* PuO (plutonium oxide) (No. 166): DFT-r2SCAN highest spin moment of any atom 5.012 μ_B
* GaBr₂ (gallium bromide) (No. 12), at 1.5 GPa: LAK CBM effective mass 0.38 m_0